Calculated properties

orthorhombic FeAl in Imma, No. 74 / r2SCAN / elastic constant (C11) 171 GPa / elastic constant (C12) 108 GPa / elastic constant (C13) 128 GPa / elastic constant (C22) 285 GPa / elastic constant (C23) 23.0 GPa / elastic constant (C33) 273 GPa
Pb(N3)Cl in P21/m / r2SCAN / elastic constant (C11) 94.3 GPa / elastic constant (C12) 33.7 GPa / elastic constant (C13) 27.0 GPa / elastic constant (C22) 66.5 GPa / elastic constant (C23) 40.2 GPa / elastic constant (C33) 59.2 GPa
monoclinic Sr$_3$ZnCoO$_6$ in C2/c, No. 15 / r²SCAN+U / elastic constant (C44) 61.2 GPa / elastic constant (C55) 91.2 GPa / elastic constant (C66) 47.7 GPa / elastic constant (C15) 25.4 GPa / elastic constant (C25) -9.4 GPa / elastic constant (C35) -5.1 GPa
monoclinic Cr$_2$Te$_4$O$_{11}$ in P2$_1$/c, No. 14 / r²SCAN+U / elastic constant (C44) 52.2 GPa / elastic constant (C55) 32.0 GPa / elastic constant (C66) 29.2 GPa / elastic constant (C15) 4.6 GPa / elastic constant (C25) -6.5 GPa / elastic constant (C35) -17.4 GPa